Formula	Symmetry	Case	Functional	Remark	Result
Sc$_4$Ga$_3$Ge	No. 25	substitutional lithium on the gallium site (site 1 of 3), 1 out of 12	DFT (r2SCAN)	-	average DOS within approximately ±0.4 eV of the Fermi level 0.728 states/eV per atom
indium bismuthide	No. 129	substitutional tellurium on the bismuth site, 1 out of 16	DFT (r2SCAN)	doubtful: it relaxed to a cell whose proportions differ from the given one's by over 8%	average DOS within approximately ±0.4 eV of the Fermi level 0.276 states/eV per atom
MgNi$_2$O$_4$	No. 63	substitutional tin on the nickel site, 1 out of 12	r²SCAN+rVV10	-	average DOS within approximately ±0.4 eV of the Fermi level 0.185 states/eV per atom; spin polarisation near the Fermi level 93.73 %; cell spin magnetic moment 12 μ_B; max. atomic spin moment m$_s$ 1.212 μ_B
Ba$_4$SrGaAl$_5$	No. 187	neutral vacant aluminum site (3-fold site), 33-atom simulation cell	hybrid DFT (HSE06)	-	average DOS within approximately ±0.4 eV of the Fermi level 0.537 states/eV per atom
CoTi$_2$Si$_2$	No. 127	-	r²SCAN+rVV10	-	average DOS within approximately ±0.4 eV of the Fermi level 0.462 states/eV per atom
Mo$_2$WPt$_6$CuNi$_2$	No. 65	-	DFT (r2SCAN)	-	average DOS within approximately ±0.4 eV of the Fermi level 0.951 states/eV per atom; ΔE$_{mix}$ vs. Cmmm Mo$_2$WPt$_6$Cu$_3$ and Cmmm Mo$_2$WPt$_6$Ni$_3$ 6.700 meV/atom
Y$_5$Ge$_3$O	No. 193	substitutional sulfur on the oxygen site, 1 out of 4	r²SCAN+rVV10	-	average DOS within approximately ±0.4 eV of the Fermi level 0.406 states/eV per atom
B1 zirconium carbide	-	substitutional cadmium on the zirconium site, 12.5% Cd doping	MGGAC	-	average DOS within approximately ±0.4 eV of the Fermi level 0.279 states/eV per atom
Y$_2$IrNi$_3$Ga$_4$	No. 21	-	DFT (r2SCAN)	-	average DOS within approximately ±0.4 eV of the Fermi level 0.578 states/eV per atom
Au$_8$AgZn$_5$	No. 82	-	DFT (r2SCAN)	-	average DOS within approximately ±0.4 eV of the Fermi level 0.272 states/eV per atom
Pt$_3$Ag$_4$	No. 146	substitutional gold on the silver site (site 1 of 2), 1 out of 16	DFT (PBEsol)	-	average DOS within approximately ±0.4 eV of the Fermi level 0.670 states/eV per atom
TiTaCo2Ni4	Pmm2	-	DFT (PBEsol)	-	average DOS within approximately ±0.4 eV of the Fermi level 0.957 states/eV per atom; spin polarisation near the Fermi level -34.59 %; max. atomic spin moment m$_s$ 1.049 μ_B
CaF2-type platinum dialuminide	-	substitutional chromium on the platinum site, 1 out of 8	DFT (r2SCAN)	-	average DOS within approximately ±0.4 eV of the Fermi level 0.420 states/eV per atom; spin polarisation near the Fermi level -8.35 %; cell spin magnetic moment 4.637 μ_B; max. atomic spin moment m$_s$ 3.797 μ_B
Au$_7$Cd$_3$	No. 12	-	DFT (r2SCAN)	-	average DOS within approximately ±0.4 eV of the Fermi level 0.269 states/eV per atom
SnPtSe4	P-3m1	-	r²SCAN+D3(BJ)	-	average DOS within approximately ±0.4 eV of the Fermi level 0.106 states/eV per atom
Y$_2$MnIr$_4$Si$_3$	No. 115	substitutional lanthanum on the yttrium site, 1 out of 8	DFT (r2SCAN)	not the ground state	average DOS within approximately ±0.4 eV of the Fermi level 0.487 states/eV per atom; spin polarisation near the Fermi level -6.05 %; cell spin magnetic moment 14.38 μ_B; max. atomic spin moment m$_s$ 3.675 μ_B